First-principles data

tetragonal Pt₂Si, under uniaxial strain of -1% in the [001] direction
functional: r2SCAN
mean transverse strain: 0.308 %

Cd5HgSe4Te2 (space group P3m1), +3% uniaxial strain along [11-20]
functional: r2SCAN
mean transverse strain: -1.103 %

Sc₂ZnSnO₆ (space group R3, #146), under uniaxial strain of +1% in the [0001] direction
functional: r2SCAN
mean transverse strain: -0.237 %

SrCaAu₂Ga₂ (space group P3̄m1, #164), under uniaxial strain of -1.5% in the [11̄00] direction
functional: r2SCAN
mean transverse strain: 0.555 %

BeZnS2 (space group P-4m2), +3% uniaxial strain along [001]
functional: r2SCAN
mean transverse strain: -0.972 %

ScIn₃AlN₅ (space group R3m, #160), under uniaxial strain of +2% in the [11̄00] direction
functional: HSE06
mean transverse strain: -0.601 %

SrCa₃S₄ (space group P4/mmm, #123), under uniaxial strain of +0.75% in the [110] direction
functional: r2SCAN
mean transverse strain: -0.110 %

Nb2MoCo (space group P4/mmm), +1.2% uniaxial strain along [001]
functional: r2SCAN
mean transverse strain: -0.311 %

BaCu₂Al (space group R3̄m, #166), under uniaxial strain of +2.25% in the [0001] direction
functional: r2SCAN
mean transverse strain: -0.255 %

SrPdSb (space group P6̄m2, #187), under uniaxial strain of +2% in the [11̄00] direction
functional: r2SCAN
mean transverse strain: -0.679 %

InBSb₂ (space group P4̄m2, #115), under uniaxial strain of -0.8% in the [001] direction
functional: PBEsol
mean transverse strain: 0.283 %

Fe₆AlGaSi₄ (space group I4/mmm, #139), under uniaxial strain of +3% in the [001] direction
functional: r2SCAN
mean transverse strain: -0.745 %

MgCd₄Te₅ (space group R3m, #160), under uniaxial strain of +0.75% in the [11̄00] direction
functional: HSE06
mean transverse strain: -0.244 %

GaAl₂P₃ (space group P3m1, #156), under uniaxial strain of +3% in the [0001] direction
functional: PBEsol
mean transverse strain: -0.584 %

CuNb₂Sb₃ (space group P4̄m2, #115), under uniaxial strain of -0.75% in the [001] direction
functional: r2SCAN
mean transverse strain: 0.216 %

Co3N (space group P6322), -0.75% uniaxial strain along [0001]
functional: r2SCAN
mean transverse strain: 0.275 %

2H-WSe2 (space group P63/mmc), -3% uniaxial strain along [0001]
functional: r2SCAN+D3(BJ)
mean transverse strain: 0.179 %

Zn₂STe (space group P3m1, #156), under uniaxial strain of +3% in the [0001] direction
functional: r2SCAN
mean transverse strain: -0.654 %

InAl₂N₃ (space group P3m1, #156), under uniaxial strain of +1% in the [0001] direction
functional: r2SCAN
mean transverse strain: -0.196 %

AlB2N2P (space group I-4m2), +1.5% uniaxial strain along [110]
functional: r2SCAN
mean transverse strain: -0.358 %

RbGeSbBr₆ (space group P312, #149), under uniaxial strain of +1% in the [0001] direction
functional: r2SCAN
mean transverse strain: -0.247 %

MgGa₂HfO₆ (space group R3, #146), under uniaxial strain of -1.2% in the [112̄0] direction
functional: r2SCAN
mean transverse strain: 0.408 %

In₅AlP₄Sb₂ (space group P3m1, #156), under uniaxial strain of -0.75% in the [11̄00] direction
functional: r2SCAN
mean transverse strain: 0.241 %

SnZrCl₆ (space group R3̄, #148), under uniaxial strain of +0.8% in the [0001] direction
functional: HSE06
mean transverse strain: -0.296 %

Mg₂Cd₃Se₃Te₂ (space group R3m, #160), under uniaxial strain of -1.2% in the [0001] direction
functional: HSE06
mean transverse strain: 0.350 %

SnGeBi2Te5 (space group R3m), +1.6% uniaxial strain along [1-100]
functional: r2SCAN+rVV10
mean transverse strain: -0.487 %

Sc₃InN₄ (space group I4/mmm, #139), under uniaxial strain of -2% in the [001] direction
functional: r2SCAN
mean transverse strain: 0.542 %

CdSe (space group R3m, #160), under uniaxial strain of -3% in the [11̄00] direction
functional: HSE06
mean transverse strain: 1.045 %

wurtzite InP, under uniaxial strain of -0.75% in the [11̄00] direction
functional: r2SCAN
mean transverse strain: 0.196 %

AlB2-type TaB2 (space group P6/mmm), -2% uniaxial strain along [11-20]
functional: r2SCAN
mean transverse strain: 0.480 %

Ti₂WIn (space group P4/mmm, #123), under uniaxial strain of +1% in the [110] direction
functional: r2SCAN
mean transverse strain: -0.300 %

anti-CdI2-type Ti₂O, under uniaxial strain of -2% in the [11̄00] direction
functional: r2SCAN
mean transverse strain: 0.515 %